DFT results

When an ordered monolayer of the alcohol C12H26O (R-OH → RO* + H*, R = dodecyl, H* on a surface anion) on alpha-phase Al$_{2}$O$_{3}$ with a clean exposed (0001) plane is calculated with r2SCAN+rVV10 on rev-vdW-DF2 geometries (remark: not checked against measurements; a small difference, which magnifies errors), the ΔE per added molecule (2.56 → 3.41 molecules/nm², ΔE < 0 favorable) is -2.9 eV and the ΔE per added molecule (3.41 → 5.11 molecules/nm², ΔE < 0 favorable) is -2.5 eV.
We ran rev-vdW-DF2 on an ordered monolayer of the phosphonic acid C18H39O3P (R-PO(OH)2 → RPO3H* + H*, R = octadecyl, H* on a surface anion) on pristine anatase TiO$_{2}$(101) (remark: not checked against measurements; a small difference, which magnifies errors; at one density or more, protons moved, so the layer isn't quite the equation's product) and found that its ΔE per added molecule (3.45 → 5.17 molecules/nm², ΔE < 0 favorable) is -2.9 eV.
We ran r2SCAN+rVV10 on an inhibitor layer of methoxytrimethylsilane (bound by SiMe3(OMe) → SiC4H11O* + ½ H2) on clean Cu(111) (simulation cell cross-section 1.48 nm²) (remark: this method missed its lab check on layers' densities and losses; this layer may not form) and found that its differential adsorption reaction energy per molecule, 0 → 0.7 molecules/nm² (negative = exothermic) is -0.13 eV, its differential adsorption reaction energy per molecule, 0.7 → 1.3 molecules/nm² (negative = exothermic) is -0.14 eV and its differential adsorption reaction energy per molecule, 1.3 → 2 molecules/nm² (negative = exothermic) is -0.07 eV.
We ran optB88-vdW on rev-vdW-DF2 geometries on an ordered monolayer of the amine C18H39N (R-NH2 → RNH2*, R = octadecyl) on clean W(110) (remark: not checked against measurements; a small difference, which magnifies errors) and found that its ΔE per added molecule (3.54 → 4.04 molecules/nm², ΔE < 0 favorable) is -2.7 eV and its ΔE per added molecule (4.04 → 4.72 molecules/nm², ΔE < 0 favorable) is -2.9 eV.
We ran optB88-vdW//r2SCAN+rVV10 on an inhibitor layer of hexafluoroacetylacetone (enol) (bound by Hhfac + OH* → C5HO2F6* + H2O) on amorphous SiO$_{2}$ with 4.1 OH/nm² (simulation cell cross-section 1.45 nm²) (remark: r2SCAN+rVV10 missed its lab check on layers' densities and losses; one patch of a glass that a learned potential made; the slab has a lower form; this layer may not form) and found that its differential adsorption reaction energy per molecule, 0 → 0.7 molecules/nm² (negative = exothermic) is -0.19 eV, its differential adsorption reaction energy per molecule, 0.7 → 1.4 molecules/nm² (negative = exothermic) is 0.17 eV and its differential adsorption reaction energy per molecule, 1.4 → 2.1 molecules/nm² (negative = exothermic) is 0.04 eV.
When an inhibitor layer of butanethiol (bound by BuSH + OH* → C4H9S* + H2O) on amorphous InGaZnO4 with 6.9 OH per nm² (1.16 nm² cell) is calculated with r2SCAN+rVV10 (remark: this method missed its lab check on layers' densities and losses; one patch of a glass that a learned potential made; the slab has a lower form), the differential adsorption reaction energy per molecule, 0 → 0.9 molecules/nm² (negative = exothermic) is -0.80 eV, the differential adsorption reaction energy per molecule, 0.9 → 1.7 molecules/nm² (negative = exothermic) is -0.59 eV, the differential adsorption reaction energy per molecule, 1.7 → 2.6 molecules/nm² (negative = exothermic) is -0.56 eV, the differential adsorption reaction energy per molecule, 2.6 → 3.4 molecules/nm² (negative = exothermic) is -0.54 eV, the differential adsorption reaction energy per molecule, 3.4 → 4.3 molecules/nm² (negative = exothermic) is -0.18 eV and the differential adsorption reaction energy per molecule, 4.3 → 5.2 molecules/nm² (negative = exothermic) is -0.11 eV.
We ran ωB97M-V//r2SCAN+rVV10 on an inhibitor layer of ethanol (bound by EtOH + OH* → C2H5O* + H2O) on native oxide of molybdenum, modeled as amorphous MoO$_{3}$ with 4.1 OH per nm² (simulation cell cross-section 1.46 nm²) (remark: r2SCAN+rVV10 missed its lab check on layers' densities and losses; one patch of a glass that a learned potential made) and found that its differential adsorption reaction energy per molecule, 0 → 0.7 molecules/nm² (negative = exothermic) is -0.34 eV, its differential adsorption reaction energy per molecule, 0.7 → 1.4 molecules/nm² (negative = exothermic) is -0.21 eV, its differential adsorption reaction energy per molecule, 1.4 → 2 molecules/nm² (negative = exothermic) is -0.03 eV, its differential adsorption reaction energy per molecule, 2 → 2.7 molecules/nm² (negative = exothermic) is -0.01 eV, its differential adsorption reaction energy per molecule, 2.7 → 3.4 molecules/nm² (negative = exothermic) is 0.14 eV and its differential adsorption reaction energy per molecule, 3.4 → 4.1 molecules/nm² (negative = exothermic) is 0.43 eV.
When an inhibitor layer of butanethiol (bound by BuSH → C4H9S* + ½ H2) on 0.50 ML O/Mo(110) in the (2×1) phase (3-fold hollow sites) (simulation cell cross-section 1.82 nm²) is calculated with rev-vdW-DF2//r2SCAN+rVV10 (remark: r2SCAN+rVV10 missed its lab check on layers' densities and losses), the differential adsorption reaction energy per molecule, 3.3 → 3.9 molecules/nm² (negative = exothermic) is -1.46 eV, the differential adsorption reaction energy per molecule, 3.9 → 4.4 molecules/nm² (negative = exothermic) is -1.02 eV, the differential adsorption reaction energy per molecule, 4.4 → 5 molecules/nm² (negative = exothermic) is -0.94 eV and the differential adsorption reaction energy per molecule, 5 → 5.5 molecules/nm² (negative = exothermic) is -0.29 eV.
We ran BEEF-vdW on rev-vdW-DF2 geometries on an ordered monolayer of the alcohol C8H18O (R-OH → RO* + H*, R = octyl, H* on a surface anion) on clean Cu$_{2}$O(111) (remark: not checked against measurements; a non-stoichiometric surface may be more stable; a small difference, which magnifies errors; at one density or more, not every molecule is bonded to the surface; at one density or more, protons moved, so the layer isn't quite the equation's product; at one density or more, includes a rearrangement of the surface) and found that its ΔE per added molecule (3.23 → 4.84 molecules/nm², ΔE < 0 favorable) is -1.0 eV.
We ran optB88-vdW on rev-vdW-DF2 geometries on an ordered monolayer of the phosphonic acid C12H24F3O3P (R-PO(OH)2 → RPO3H* + H*, R = 12,12,12-trifluorododecyl, H* on a surface anion) on pristine (001) facet of monoclinic-phase WO$_{3}$ (remark: not checked against measurements; a small difference, which magnifies errors; at one density or more, protons moved, so the layer isn't quite the equation's product) and found that its ΔE per added molecule (1.84 → 3.69 molecules/nm², ΔE < 0 favorable) is -3.5 eV.
We ran rev-vdW-DF2 on an ordered monolayer of the thiol C2H6S (R-SH → RS* + H*, R = ethyl, H* on a surface anion) on pristine ($\bar{1}$11) facet of monoclinic-phase HfO$_{2}$ (remark: not checked against measurements; a small difference, which magnifies errors; at one density or more, protons moved, so the layer isn't quite the equation's product) and found that its ΔE per added molecule (2.29 → 4.58 molecules/nm², ΔE < 0 favorable) is -1.0 eV.
We ran rev-vdW-DF2 on an ordered monolayer of the alkyne C14H26 (R-C≡CH → RCC* + ½ H2, R = dodecyl) on clean Co(0001) (remark: not checked against measurements; a small difference, which magnifies errors) and found that its ΔE per added molecule (3.81 → 4.76 molecules/nm², ΔE < 0 favorable) is -3.0 eV and its ΔE per added molecule (4.76 → 5.44 molecules/nm², ΔE < 0 favorable) is -2.1 eV.
When an inhibitor layer of butylsilane (bound by SiH3(nBu) → SiC4H11* + ½ H2) on pristine TiN(100) (simulation cell cross-section 1.78 nm²) is calculated with r2SCAN+rVV10 (remark: this method missed its lab check on layers' densities and losses; its electronic state is in doubt; the full layer is unfavourable at 200 °C and 100 Pa), the differential adsorption reaction energy per molecule, 5 → 5.6 molecules/nm² (negative = exothermic) is -0.42 eV and the differential adsorption reaction energy per molecule, 5.6 → 6.2 molecules/nm² (negative = exothermic) is 3.31 eV.
We ran RPBE//r2SCAN+rVV10 on an inhibitor layer of butylphosphonic acid (bound by BuPO3H2 → PC4H10O3* + ½ H2) on bare Ru(0001) (1.57 nm² cell) (remark: r2SCAN+rVV10 missed its lab check on layers' densities and losses) and found that its differential adsorption reaction energy per molecule, 0 → 0.6 molecules/nm² (negative = exothermic) is -0.39 eV, its differential adsorption reaction energy per molecule, 0.6 → 1.3 molecules/nm² (negative = exothermic) is -0.72 eV, its differential adsorption reaction energy per molecule, 1.3 → 1.9 molecules/nm² (negative = exothermic) is -0.44 eV, its differential adsorption reaction energy per molecule, 1.9 → 2.5 molecules/nm² (negative = exothermic) is -0.26 eV, its differential adsorption reaction energy per molecule, 2.5 → 3.2 molecules/nm² (negative = exothermic) is 0.02 eV and its differential adsorption reaction energy per molecule, 3.2 → 3.8 molecules/nm² (negative = exothermic) is -0.04 eV.
When an ordered monolayer of the thiol C10H5F17S (R-SH → RS* + ½ H2, R = 1H,1H,2H,2H-perfluorodecyl) on bare Ag(111) is calculated with rev-vdW-DF2 (remark: not checked against measurements; without the metal adatoms that real thiolates bind; a small difference, which magnifies errors), the ΔE per added molecule (2.32 → 2.78 molecules/nm², ΔE < 0 favorable) is -1.2 eV and the ΔE per added molecule (2.78 → 3.47 molecules/nm², ΔE < 0 favorable) is -1.4 eV.
When an inhibitor layer of aniline (bound by aniline + OH* → C6H6N* + H2O) on hydroxylated w-ZnO(0001) with 5.6 bridging OH nm⁻² (simulation cell cross-section 1.44 nm²) is calculated with HSE06-D3(BJ)//r2SCAN+rVV10 (remark: r2SCAN+rVV10 missed its lab check on layers' densities and losses), the differential adsorption reaction energy per molecule, 0 → 0.7 molecules/nm² (negative = exothermic) is -0.25 eV, the differential adsorption reaction energy per molecule, 0.7 → 1.4 molecules/nm² (negative = exothermic) is -0.27 eV, the differential adsorption reaction energy per molecule, 1.4 → 2.1 molecules/nm² (negative = exothermic) is -0.33 eV, the differential adsorption reaction energy per molecule, 2.1 → 2.8 molecules/nm² (negative = exothermic) is -0.42 eV, the differential adsorption reaction energy per molecule, 2.8 → 3.5 molecules/nm² (negative = exothermic) is 0.19 eV and the differential adsorption reaction energy per molecule, 3.5 → 4.2 molecules/nm² (negative = exothermic) is 0.16 eV.
When an inhibitor layer of HCOOH (bound by HCOOH + NH2* → CHO2* + NH3) on a-Si$_{3}$N$_{4}$ with 4.3 NH$_{2}$/nm² and 4.3 NH/nm² (simulation cell cross-section 1.16 nm²) is calculated with ωB97M-V//r2SCAN+rVV10 (remark: r2SCAN+rVV10 missed its lab check on layers' densities and losses; one patch of a glass that a learned potential made; the slab has a lower form), the differential adsorption reaction energy per molecule, 0 → 0.9 molecules/nm² (negative = exothermic) is -0.74 eV, the differential adsorption reaction energy per molecule, 0.9 → 1.7 molecules/nm² (negative = exothermic) is -0.51 eV, the differential adsorption reaction energy per molecule, 1.7 → 2.6 molecules/nm² (negative = exothermic) is -0.46 eV, the differential adsorption reaction energy per molecule, 2.6 → 3.4 molecules/nm² (negative = exothermic) is -0.38 eV and the differential adsorption reaction energy per molecule, 3.4 → 4.3 molecules/nm² (negative = exothermic) is -0.42 eV.
When an inhibitor layer of aniline (bound by aniline + OH* → C6H6N* + H2O) on hydroxylated (0001) surface of hexagonal La$_{2}$O$_{3}$ with 10.0 OH groups per nm² (simulation cell cross-section 1.20 nm²) is calculated with HSE06-D3(BJ)//r2SCAN+rVV10 (remark: r2SCAN+rVV10 missed its lab check on layers' densities and losses; sensitive to the site; the slab has a lower form), the differential adsorption reaction energy per molecule, 0 → 0.8 molecules/nm² (negative = exothermic) is -0.07 eV, the differential adsorption reaction energy per molecule, 0.8 → 1.7 molecules/nm² (negative = exothermic) is 0.12 eV and the differential adsorption reaction energy per molecule, 1.7 → 2.5 molecules/nm² (negative = exothermic) is 0.03 eV.
We ran rev-vdW-DF2 on an ordered monolayer of the thiol C4H10S (R-SH → RS* + H*, R = butyl, H* on a surface anion) on bare rutile SnO2(110) (remark: not checked against measurements; sensitive to the slab's thickness; a small difference, which magnifies errors) and found that its ΔE per added molecule (2.33 → 3.11 molecules/nm², ΔE < 0 favorable) is -1.5 eV.
When an inhibitor layer of butanethiol (bound by BuSH + OH* → C4H9S* + H2O) on amorphous Ta$_{2}$O$_{5}$ with 4.7 OH/nm² (simulation cell cross-section 1.27 nm²) is calculated with rev-vdW-DF2//r2SCAN+rVV10 (remark: r2SCAN+rVV10 missed its lab check on layers' densities and losses; one patch of a glass that a learned potential made; the full layer is unfavourable at 200 °C and 100 Pa; the slab has a lower form), the differential adsorption reaction energy per molecule, 2.4 → 3.1 molecules/nm² (negative = exothermic) is -0.05 eV and the differential adsorption reaction energy per molecule, 3.1 → 3.9 molecules/nm² (negative = exothermic) is 0.43 eV.
We ran r2SCAN+rVV10 on rev-vdW-DF2 geometries on an ordered monolayer of the thiol C12H10S (R-SH → RS* + ½ H2, R = biphenyl-4-yl) on clean Pt(111) (remark: not checked against measurements; a small difference, which magnifies errors) and found that its ΔE per added molecule (3.75 → 4.28 molecules/nm², ΔE < 0 favorable) is -1.1 eV and its ΔE per added molecule (4.28 → 5.00 molecules/nm², ΔE < 0 favorable) is -0.1 eV.
We ran r2SCAN+rVV10 on rev-vdW-DF2 geometries on an ordered monolayer of the thiol C10H5F17S (R-SH → RS* + ½ H2, R = 1H,1H,2H,2H-perfluorodecyl) on clean Ta(110) (remark: not checked against measurements; a small difference, which magnifies errors) and found that its ΔE per added molecule (2.61 → 3.26 molecules/nm², ΔE < 0 favorable) is -4.3 eV and its ΔE per added molecule (3.26 → 3.72 molecules/nm², ΔE < 0 favorable) is -3.1 eV.
When an ordered monolayer of the phosphonic acid C12H27O3P (R-PO(OH)2 → RPO3H* + ½ H2, R = dodecyl) on clean Ir(111) is calculated with r2SCAN+rVV10 on rev-vdW-DF2 geometries (remark: not checked against measurements; a thicker slab probably binds a little more strongly; a small difference, which magnifies errors), the ΔE per added molecule (3.93 → 4.49 molecules/nm², ΔE < 0 favorable) is -2.2 eV and the ΔE per added molecule (4.49 → 5.24 molecules/nm², ΔE < 0 favorable) is -1.8 eV.